Within r2SCAN, BaSi₄O₉ (C2) is found to have a mean distance from the Ba site to its 7 nearest neighbours of 2.699 Å.